tetragonal LiRbBr2 (space group No. 129) by PBEsol => E_f -1.76 eV/atom